Calculated properties

compound, case, method, smallest distance between an oxygen atom and any molybdenum atom [Å], Bader charge of the O solute [e], Voronoi cell volume of the O solute [Å3]
O interstitial at the asymmetric Σ75 (3 4̄ 0)/(2 1̄1 10) grain boundary in bcc Mo (52.2°), "stability rank 11 (of 142 sites, from the most stable down) by ML interatomic potential, 0.67 solute atoms per nm² of area", r²SCAN, 2.04, -1.25, 11.9